Calculated properties

DFT (r2SCAN) gives trigonal SrMgCu2Zn2 (P-3m1, trigonal) an unscreened Drude plasma energy of 6.03 eV, a smallest principal Drude plasma energy ħω_p of 3.43 eV, a first (lowest) plasmon energy of 10.73 eV, a plasmonic FOM (−Re ε/Im ε) at 633 nm of 0.79, an αs (opaque sample) of 29 % and a VLT (10 nm film) of 33 %.
r2SCAN+rVV10 predicts that triclinic C12H16Br4CuN2 (P-1, triclinic) has a shortest N–H bond length of 1.02 angstrom, a shortest H–C bond length of 1.08 angstrom, a shortest C–C distance of 1.37 angstrom and a shortest Cu–Br bond length of 2.35 angstrom.
DFT (r2SCAN) predicts that hexagonal HfAuZn (P6_3/mmc, hexagonal) has a heat of formation of -0.45 eV per atom.
hybrid DFT (HSE06) gives trigonal PaGeMoO6 (P-31c, trigonal) a largest absolute integrated magnetization in any Mo atomic sphere of 1.79 μ_B.
DFT (r2SCAN) gives rhombohedral Sc2Mg3Ag3 (R3m, rhombohedral) a reflectance at a wavelength of 450 nm of 47 %, a reflectance at a wavelength of 550 nm of 53 %, a reflectance at a wavelength of 633 nm of 54 % and a reflectance at a wavelength of 650 nm of 55 %.
r2SCAN+U predicts that trigonal KFeMo2O8 (P-3m1, trigonal) has a Curie-Weiss temperature θCW of -3.1 K.
DFT (r2SCAN) gives NbNi9Cu2 (P4/mmm) a shortest Ni–Cu bond length of 2.46 angstrom, a shortest Ni–Ni distance of 2.47 angstrom and a shortest Nb–Ni bond length of 2.52 angstrom.
DFT (r2SCAN) gives hexagonal TmMn6Ge6 (P6/mmm, hexagonal) an elastic shear modulus of 99.3 GPa, an elastic modulus (E) of 240 GPa, a Poisson's ratio σ of 0.21, a ρ_calc of 8.28 g cm⁻³, a bulk modulus of 136 GPa and a universal anisotropic index of 0.11.